Crystal; Space group; System; Theory; Remark; Result
Ga4SeS2Te3; Cm; -; PBE+D3(BJ); -; "mean separation ⟨d⟩ between selenium and its 3 closest neighbors 2.516 Å; mean separation ⟨d⟩ between sulfur and its 3 closest neighbors 2.562 Å"
Y2TaNbO8; C2; neutral point defect V_Y (site 1 of 2), 24-atom cell, chemical potentials of the pure elements; DFT (LDA); doubtful: it includes the strain energy of another functional's geometry; formation enthalpy 15.59 eV
Ni3Fe(100); I4/mmm; film thickness 7.0 Å; PET-OMat-S (machine-learned potential); -; surface energy per unit area 2.47 J/m2
MgCdInGa3O8; R3m; -; PBE+D3; -; conduction-band effective mass 0.22 m_e